Crystal	System	Theory	Remark	Result
a-In–Ga–Zn–O with cation ratio In:Ga:Zn = 10:1:1	O atom (neighbours In at 2.14 Å (which has 5 O), In at 2.15 Å (5 O), In at 2.17 Å (7 O), In at 2.18 Å (6 O)), defect-free, quenched sample 6, rearranged to a lower form, 1 eV broadening, energy scale calibrated to ZnO's measured peak	r2SCAN with half a core hole	such values missed their lab check; a learned potential made the glass	O K-edge absorption threshold (taken at a cross-section of 0.25 Mb) 531.80 eV; O K-edge XAS centroid (528–548 eV) 538.49 eV; energy of the 1st of 2 peaks in the oxygen K-edge X-ray absorption spectrum 533.7 eV; E_peak (O K-edge XAS, 2nd of 2 peaks) 537.2 eV
amorphous-phase Ga2O3	O atom (neighbours Ga at 1.91 Å (which has 5 O), Ga at 1.96 Å (4 O), Ga at 1.97 Å (5 O), Ga at 2.14 Å (4 O)), defect-free, quenched sample 5, 1 eV broadening, energy scale calibrated to ZnO's measured peak	r2SCAN with half a core hole	such values missed their lab check; a learned potential made the glass	O K-edge absorption threshold (taken at a cross-section of 0.25 Mb) 533.77 eV; O K-edge XAS centroid (528–548 eV) 539.18 eV; energy of the 1st of 3 peaks in the oxygen K-edge X-ray absorption spectrum 536.9 eV; E_peak (O K-edge XAS, 2nd of 3 peaks) 539.2 eV; position of the 3rd of 3 oxygen K-edge X-ray absorption peaks 544.2 eV
a-In–Ga–Zn–O with cation ratio In:Ga:Zn = 3:2:1	O atom (neighbours Ga at 1.86 Å (which has 4 O), In at 2.24 Å (5 O), In at 2.26 Å (7 O), In at 2.32 Å (5 O)), defect-free, quenched sample 6, 1 eV broadening, energy scale calibrated to ZnO's measured peak	LAK with a full core hole on r2SCAN geometries	such values missed their lab check; a learned potential made the glass	O K-edge absorption threshold (taken at a cross-section of 0.25 Mb) 531.58 eV; O K-edge XAS centroid (528–548 eV) 538.55 eV; energy of the 1st of 3 peaks in the oxygen K-edge X-ray absorption spectrum 533.2 eV; E_peak (O K-edge XAS, 2nd of 3 peaks) 537.0 eV; position of the 3rd of 3 oxygen K-edge X-ray absorption peaks 539.5 eV
amorphous In-Ga-Zn oxide (In:Ga:Zn = 2:3:1)	O atom (neighbours Ga at 1.91 Å (which has 4 O), In at 2.14 Å (5 O), In at 2.38 Å (6 O), In at 2.39 Å (6 O)), defect-free, quenched sample 5, 1 eV broadening, energy scale calibrated to ZnO's measured peak	r2SCAN with half a core hole	such values missed their lab check; a learned potential made the glass	O K-edge absorption threshold (taken at a cross-section of 0.25 Mb) 531.81 eV; O K-edge XAS centroid (528–548 eV) 538.49 eV; energy of the 1st of 3 peaks in the oxygen K-edge X-ray absorption spectrum 533.7 eV; E_peak (O K-edge XAS, 2nd of 3 peaks) 539.1 eV; position of the 3rd of 3 oxygen K-edge X-ray absorption peaks 541.3 eV
amorphous ternary oxide containing gallium and zinc in a mole ratio of 1 to 2	O atom (neighbours Zn at 1.88 Å (which has 4 O), Zn at 1.91 Å (3 O), Zn at 1.93 Å (4 O)), defect-free, quenched sample 4, 1 eV broadening, energy scale calibrated to ZnO's measured peak	r2SCAN with a full core hole	such values missed their lab check; a learned potential made the glass	O K-edge absorption threshold (taken at a cross-section of 0.25 Mb) 531.76 eV; O K-edge XAS centroid (528–548 eV) 538.46 eV; energy of the 1st of 3 peaks in the oxygen K-edge X-ray absorption spectrum 534.0 eV; E_peak (O K-edge XAS, 2nd of 3 peaks) 541.9 eV; position of the 3rd of 3 oxygen K-edge X-ray absorption peaks 544.1 eV
amorphous ternary oxide containing indium and zinc in a mole ratio of 1 to 2	O atom (neighbours Zn at 1.96 Å (which has 4 O), Zn at 2.01 Å (4 O), Zn at 2.02 Å (4 O), In at 2.13 Å (5 O)), defect-free, quenched sample 6, 1 eV broadening, energy scale calibrated to ZnO's measured peak	r2SCAN with half a core hole	such values missed their lab check; a learned potential made the glass	O K-edge absorption threshold (taken at a cross-section of 0.25 Mb) 532.17 eV; O K-edge XAS centroid (528–548 eV) 538.62 eV; energy of the 1st of 2 peaks in the oxygen K-edge X-ray absorption spectrum 535.2 eV; E_peak (O K-edge XAS, 2nd of 2 peaks) 539.0 eV
amorphous ternary oxide containing indium and gallium in a mole ratio of 1 to 2	O atom (neighbours Ga at 1.82 Å (which has 4 O), In at 2.06 Å (5 O), In at 2.12 Å (6 O)), defect-free, quenched sample 6, 1 eV broadening, energy scale calibrated to ZnO's measured peak	r2SCAN with half a core hole	such values missed their lab check; a learned potential made the glass	O K-edge absorption threshold (taken at a cross-section of 0.25 Mb) 532.12 eV; O K-edge XAS centroid (528–548 eV) 538.79 eV; energy of the 1st of 2 peaks in the oxygen K-edge X-ray absorption spectrum 535.4 eV; E_peak (O K-edge XAS, 2nd of 2 peaks) 538.6 eV
a-In–Ga–Zn–O with cation ratio In:Ga:Zn = 1:3:2	O atom (neighbours Ga at 1.82 Å (which has 4 O), Zn at 1.94 Å (5 O), Ga at 1.97 Å (5 O)), defect-free, quenched sample 5, 1 eV broadening, energy scale calibrated to ZnO's measured peak	LAK with a full core hole on r2SCAN geometries	such values missed their lab check; a learned potential made the glass	O K-edge absorption threshold (taken at a cross-section of 0.25 Mb) 532.34 eV; O K-edge XAS centroid (528–548 eV) 538.77 eV; energy of the 1st of 3 peaks in the oxygen K-edge X-ray absorption spectrum 535.0 eV; E_peak (O K-edge XAS, 2nd of 3 peaks) 539.3 eV; position of the 3rd of 3 oxygen K-edge X-ray absorption peaks 544.8 eV
amorphous In-Ga-Zn oxide (In:Ga:Zn = 1:2:1)	O atom (neighbours Ga at 1.91 Å (which has 4 O), Ga at 1.92 Å (4 O), In at 2.28 Å (5 O), In at 2.38 Å (6 O)), defect-free, quenched sample 5, 1 eV broadening, energy scale calibrated to ZnO's measured peak	r2SCAN with half a core hole	such values missed their lab check; a learned potential made the glass	O K-edge absorption threshold (taken at a cross-section of 0.25 Mb) 532.32 eV; O K-edge XAS centroid (528–548 eV) 538.86 eV; energy of the 1st of 4 peaks in the oxygen K-edge X-ray absorption spectrum 533.9 eV; E_peak (O K-edge XAS, 2nd of 4 peaks) 536.5 eV; position of the 3rd of 4 oxygen K-edge X-ray absorption peaks 538.7 eV; 4th peak energy in O K-XANES (of 4 peaks) 545.8 eV
amorphous ternary oxide containing indium and zinc in a mole ratio of 5 to 1	O atom (neighbours In at 2.12 Å (which has 5 O), In at 2.18 Å (5 O), In at 2.18 Å (6 O), In at 2.24 Å (6 O)), defect-free, quenched sample 5, 1 eV broadening, energy scale calibrated to ZnO's measured peak	r2SCAN with half a core hole	such values missed their lab check; a learned potential made the glass	O K-edge absorption threshold (taken at a cross-section of 0.25 Mb) 531.35 eV; O K-edge XAS centroid (528–548 eV) 538.55 eV; energy of the 1st of 3 peaks in the oxygen K-edge X-ray absorption spectrum 533.4 eV; E_peak (O K-edge XAS, 2nd of 3 peaks) 537.8 eV; position of the 3rd of 3 oxygen K-edge X-ray absorption peaks 540.4 eV
amorphous ternary oxide containing gallium and zinc in a mole ratio of 2 to 1	O atom (neighbours Ga at 1.82 Å (which has 4 O), Ga at 1.83 Å (4 O), Zn at 2.01 Å (5 O)), defect-free, quenched sample 7, 1 eV broadening, energy scale calibrated to ZnO's measured peak	r2SCAN with half a core hole	such values missed their lab check; a learned potential made the glass	O K-edge absorption threshold (taken at a cross-section of 0.25 Mb) 532.42 eV; O K-edge XAS centroid (528–548 eV) 539.24 eV; energy of the 1st of 4 peaks in the oxygen K-edge X-ray absorption spectrum 534.9 eV; E_peak (O K-edge XAS, 2nd of 4 peaks) 536.8 eV; position of the 3rd of 4 oxygen K-edge X-ray absorption peaks 539.0 eV; 4th peak energy in O K-XANES (of 4 peaks) 544.6 eV
a-In–Ga–Zn–O with cation ratio In:Ga:Zn = 4:2:3	O atom (neighbours Ga at 1.85 Å (which has 4 O), Ga at 1.86 Å (4 O), In at 2.19 Å (6 O)), defect-free, quenched sample 5, 1 eV broadening, energy scale calibrated to ZnO's measured peak	r2SCAN with a full core hole	such values missed their lab check; a learned potential made the glass	O K-edge absorption threshold (taken at a cross-section of 0.25 Mb) 532.60 eV; O K-edge XAS centroid (528–548 eV) 538.61 eV; energy of the 1st of 3 peaks in the oxygen K-edge X-ray absorption spectrum 534.3 eV; E_peak (O K-edge XAS, 2nd of 3 peaks) 536.0 eV; position of the 3rd of 3 oxygen K-edge X-ray absorption peaks 538.9 eV
a-In–Ga–Zn–O with cation ratio In:Ga:Zn = 1:4:1	O atom (neighbours Ga at 1.86 Å (which has 5 O), Ga at 1.86 Å (3 O); 3.15 Å from the defect) at an O vacancy (charge 0; the missing O was bonded to 3 Ga; nearest metals Ga at 1.5 Å, Ga at 1.7 Å, Ga at 2.5 Å, Ga at 3.3 Å and Ga at 3.5 Å), 1 eV broadening, energy scale calibrated to ZnO's measured peak	LAK with a full core hole on r2SCAN geometries	such values missed their lab check; a learned potential made the glass	O K-edge absorption threshold (taken at a cross-section of 0.25 Mb) 531.60 eV; O K-edge XAS centroid (528–548 eV) 538.42 eV; energy of the 1st of 5 peaks in the oxygen K-edge X-ray absorption spectrum 534.3 eV; E_peak (O K-edge XAS, 2nd of 5 peaks) 536.7 eV; position of the 3rd of 5 oxygen K-edge X-ray absorption peaks 539.5 eV; 4th peak energy in O K-XANES (of 5 peaks) 542.7 eV
melt-quenched amorphous InGaZnO4 (quench rate 3 K/ps)	O atom (neighbours Ga at 1.96 Å (which has 5 O), Zn at 2.04 Å (4 O), In at 2.09 Å (5 O), In at 2.47 Å (6 O)), defect-free, quenched sample 6, 1 eV broadening, energy scale calibrated to ZnO's measured peak	r2SCAN with half a core hole	such values missed their lab check; a learned potential made the glass	O K-edge absorption threshold (taken at a cross-section of 0.25 Mb) 531.82 eV; O K-edge XAS centroid (528–548 eV) 538.80 eV; energy of the 1st of 3 peaks in the oxygen K-edge X-ray absorption spectrum 534.2 eV; E_peak (O K-edge XAS, 2nd of 3 peaks) 538.5 eV; position of the 3rd of 3 oxygen K-edge X-ray absorption peaks 540.4 eV
amorphous ternary oxide containing indium and gallium in a mole ratio of 2 to 1	O atom (neighbours Ga at 1.94 Å (which has 5 O), In at 2.13 Å (6 O), In at 2.23 Å (6 O), In at 2.27 Å (6 O)), defect-free, quenched sample 3, 1 eV broadening, energy scale calibrated to ZnO's measured peak	r2SCAN with a full core hole	such values missed their lab check; a learned potential made the glass	O K-edge absorption threshold (taken at a cross-section of 0.25 Mb) 532.07 eV; O K-edge XAS centroid (528–548 eV) 538.40 eV; energy of the 1st of 2 peaks in the oxygen K-edge X-ray absorption spectrum 534.0 eV; E_peak (O K-edge XAS, 2nd of 2 peaks) 539.8 eV
a-In–Ga–Zn–O with cation ratio In:Ga:Zn = 4:1:1	O atom (neighbours Zn at 1.97 Å (which has 5 O), Ga at 1.97 Å (4 O), In at 2.19 Å (3 O), In at 2.22 Å (6 O); 3.6 Å from the defect) at an O vacancy (charge 0; the missing O was bonded to 3 In; nearest metals In at 1.5 Å, In at 2.3 Å, In at 2.8 Å, In at 3.8 Å and In at 3.9 Å), 1 eV broadening, energy scale calibrated to ZnO's measured peak	LAK with a full core hole on r2SCAN geometries	such values missed their lab check; a learned potential made the glass; includes a lasting rearrangement of the glass	O K-edge absorption threshold (taken at a cross-section of 0.25 Mb) 532.18 eV; O K-edge XAS centroid (528–548 eV) 538.57 eV; energy of the 1st of 3 peaks in the oxygen K-edge X-ray absorption spectrum 534.4 eV; E_peak (O K-edge XAS, 2nd of 3 peaks) 538.1 eV; position of the 3rd of 3 oxygen K-edge X-ray absorption peaks 541.9 eV
amorphous In-Ga-Zn oxide (In:Ga:Zn = 3:1:2)	O atom (neighbours Ga at 1.83 Å (which has 4 O), Zn at 1.97 Å (4 O), In at 2.05 Å (5 O), Zn at 2.42 Å (6 O)), defect-free, quenched sample 6, 1 eV broadening, energy scale calibrated to ZnO's measured peak	r2SCAN with a full core hole	such values missed their lab check; a learned potential made the glass	O K-edge absorption threshold (taken at a cross-section of 0.25 Mb) 532.16 eV; O K-edge XAS centroid (528–548 eV) 538.73 eV; energy of the 1st of 2 peaks in the oxygen K-edge X-ray absorption spectrum 535.4 eV; E_peak (O K-edge XAS, 2nd of 2 peaks) 541.1 eV
amorphous ternary oxide containing gallium and zinc in a mole ratio of 1 to 5	O atom (neighbours Ga at 1.87 Å (which has 4 O), Zn at 1.96 Å (4 O), Zn at 2.02 Å (3 O), Zn at 2.26 Å (4 O); 2.62 Å from the defect) at an O vacancy (charge 0; the missing O was bonded to 1 Ga and 2 Zn; nearest metals Ga at 1.5 Å, Zn at 1.5 Å, Zn at 1.8 Å, Ga at 3.1 Å and Zn at 3.2 Å), 1 eV broadening, energy scale calibrated to ZnO's measured peak	r2SCAN with a full core hole	such values missed their lab check; a learned potential made the glass	O K-edge absorption threshold (taken at a cross-section of 0.25 Mb) 532.32 eV; O K-edge XAS centroid (528–548 eV) 538.69 eV; energy of the 1st of 2 peaks in the oxygen K-edge X-ray absorption spectrum 533.9 eV; E_peak (O K-edge XAS, 2nd of 2 peaks) 542.2 eV
a-In–Ga–Zn–O with cation ratio In:Ga:Zn = 2:2:1	O atom (neighbours Zn at 1.94 Å (which has 4 O), In at 2.17 Å (5 O), In at 2.23 Å (6 O), In at 2.29 Å (6 O)), defect-free, quenched sample 1, 1 eV broadening, energy scale calibrated to ZnO's measured peak	LAK with a full core hole on r2SCAN geometries	such values missed their lab check; a learned potential made the glass	O K-edge absorption threshold (taken at a cross-section of 0.25 Mb) 531.33 eV; O K-edge XAS centroid (528–548 eV) 538.31 eV; energy of the 1st of 3 peaks in the oxygen K-edge X-ray absorption spectrum 532.8 eV; E_peak (O K-edge XAS, 2nd of 3 peaks) 538.2 eV; position of the 3rd of 3 oxygen K-edge X-ray absorption peaks 540.2 eV
a-In–Ga–Zn–O with cation ratio In:Ga:Zn = 1:1:2	O atom (neighbours Ga at 1.78 Å (which has 4 O), In at 2.05 Å (5 O), Zn at 2.10 Å (5 O)), defect-free, quenched sample 5, 1 eV broadening, energy scale calibrated to ZnO's measured peak	LAK with a full core hole on r2SCAN geometries	such values missed their lab check; a learned potential made the glass	O K-edge absorption threshold (taken at a cross-section of 0.25 Mb) 531.19 eV; O K-edge XAS centroid (528–548 eV) 538.62 eV; energy of the 1st of 3 peaks in the oxygen K-edge X-ray absorption spectrum 535.2 eV; E_peak (O K-edge XAS, 2nd of 3 peaks) 538.0 eV; position of the 3rd of 3 oxygen K-edge X-ray absorption peaks 542.3 eV
a-In–Ga–Zn–O with cation ratio In:Ga:Zn = 1:1:4	O atom (of a hydroxyl; neighbours Zn at 2.03 Å (which has 5 O), Zn at 2.06 Å (4 O), In at 2.33 Å (6 O); H at 0.997 Å; 1.0 Å from the defect) at interstitial H (charge +1; as a hydroxyl; nearest metals Zn at 2.4 Å, In at 2.5 Å, Zn at 2.5 Å, In at 2.6 Å and Zn at 2.7 Å), 1 eV broadening, energy scale calibrated to ZnO's measured peak	r2SCAN with half a core hole	such values missed their lab check; a learned potential made the glass; includes a lasting rearrangement of the glass	O K-edge absorption threshold (taken at a cross-section of 0.25 Mb) 533.29 eV; O K-edge XAS centroid (528–548 eV) 540.00 eV; energy of the sole O K-edge XANES peak 539.9 eV
amorphous ternary oxide containing indium and zinc in a mole ratio of 1 to 1	O atom (neighbours Zn at 2.04 Å (which has 5 O), In at 2.11 Å (6 O), In at 2.18 Å (3 O), In at 2.23 Å (6 O); 3.4 Å from the defect) at an O vacancy (charge 0; the missing O was bonded to 2 In and 2 Zn; nearest metals In at 1.4 Å, Zn at 1.7 Å, In at 2.6 Å, Zn at 2.7 Å and Zn at 3.0 Å), 1 eV broadening, energy scale calibrated to ZnO's measured peak	r2SCAN with a full core hole	such values missed their lab check; a learned potential made the glass; it may ionize in a larger cell	O K-edge absorption threshold (taken at a cross-section of 0.25 Mb) 531.73 eV; O K-edge XAS centroid (528–548 eV) 538.51 eV; energy of the 1st of 2 peaks in the oxygen K-edge X-ray absorption spectrum 533.8 eV; E_peak (O K-edge XAS, 2nd of 2 peaks) 539.1 eV
amorphous In-Zn oxide (In:Zn = 2:1)	O atom (neighbours Zn at 1.90 Å (which has 4 O), In at 2.18 Å (5 O), In at 2.22 Å (6 O), In at 2.40 Å (6 O)), defect-free, quenched sample 7, 1 eV broadening, energy scale calibrated to ZnO's measured peak	r2SCAN with half a core hole	such values missed their lab check; a learned potential made the glass	O K-edge absorption threshold (taken at a cross-section of 0.25 Mb) 531.47 eV; O K-edge XAS centroid (528–548 eV) 538.25 eV; energy of the 1st of 4 peaks in the oxygen K-edge X-ray absorption spectrum 533.5 eV; E_peak (O K-edge XAS, 2nd of 4 peaks) 536.8 eV; position of the 3rd of 4 oxygen K-edge X-ray absorption peaks 544.2 eV; 4th peak energy in O K-XANES (of 4 peaks) 546.6 eV
amorphous ternary oxide containing indium and zinc in a mole ratio of 1 to 3	O atom (neighbours Zn at 1.95 Å (which has 4 O), Zn at 1.97 Å (4 O), Zn at 2.08 Å (5 O), Zn at 2.12 Å (5 O)), defect-free, quenched sample 7, rearranged to a lower form, 1 eV broadening, energy scale calibrated to ZnO's measured peak	r2SCAN with a full core hole	such values missed their lab check; a learned potential made the glass	O K-edge absorption threshold (taken at a cross-section of 0.25 Mb) 531.58 eV; O K-edge XAS centroid (528–548 eV) 538.57 eV; energy of the 1st of 2 peaks in the oxygen K-edge X-ray absorption spectrum 534.5 eV; E_peak (O K-edge XAS, 2nd of 2 peaks) 540.4 eV